Ca₃PN [Pnma, no. 62] by diffusion Monte Carlo on cohesion (with LDA's fixed nodes) -> diffusion Monte Carlo cohesive energy 3.93 eV/atom
Lu₂Mn₂O₅ [Cmcm, no. 63], double counting: following, kelvin: 600 by PBEsol+DMFT at 600 K -> spectral weight on magnetic ions normalised to the total at the poorer edge of the DMFT energy gap, assigned 0 if there is no gap or a broad band sets it 6 %, average long-lived magnetic moment of the Mn atoms from DMFT 4.8 Bohr magnetons
MnGa₂I₈ [C2/m, no. 12] by r2SCAN+U+rVV10 -> formation energy -0.62 eV/atom
TaWC [P3m1] by r²SCAN -> shear modulus μ 173 GPa, modulus of elasticity 435 GPa
Bi4Se3S3 [Pmn21] by r2SCAN+rVV10 -> magnetic moment per atom 0.00 μ_B/atom
IrTe₂ (iridium ditelluride) [Pa-3, no. 205] by r2SCAN+rVV10 -> magnetic moment per atom 0.00 μ_B/atom
CrF₂ (chromium(II) fluoride) [P2₁/c, no. 14] by HSE06 -> theoretical lowest direct bandgap 4.02 eV, ρ 3.72 g/cc [expt.: density 3.79 g/cm³ (monoclinic)]
K₂Be(SO₄)₂ [P-4, no. 81] by HSE06 -> cell volume per atom 15.1 Å³/atom
Cs₃FeF₆ [Fm-3m, no. 225] by r2SCAN+U -> magnetic moment per atom 0.00 μ_B/atom
WPO₄ [Amm2, no. 38] by r²SCAN -> ρ 7.02 g/cc, signed distance to the hull of all other phases (positive above) 221 meV/atom, E_coh 5.75 eV/atom
Ra₂PdTeO₆ [C2/m, no. 12] by r²SCAN -> maximum local magnetic moment 1.20 Bohr magnetons, saturation magnetization 0.00 T, lowest energy among non-FM spin configurations, referenced to FM -21 meV per magnetic atom
LaOs [P63/mmc] by r2SCAN+rVV10 -> formation energy -0.01 eV/atom
ErCl3 [Cmcm] by HSE06 (remark: 4f levels left out) -> theoretical lowest direct bandgap 5.11 eV
LiMnH₂F₆ [P-1, no. 2] by r2SCAN+rVV10 -> cell volume per atom 9.3 Å³/atom
ScNbCo₄Be₂ [P4/mmm, no. 123] by r²SCAN -> formation energy -0.14 eV/atom
Cs₂PSe₅ [P-1, no. 2] by r²SCAN -> high-frequency dielectric constant ε_∞ (r2SCAN) 4.60